Simulation summary

compound; symmetry; functional; bulk modulus B_0 [GPa]
SnGa5Sb3Te; P1, no. 1; r²SCAN+rVV10; 52
europium vanadium oxide (Eu3V2O7); I4/mmm, no. 139; r2SCAN; 177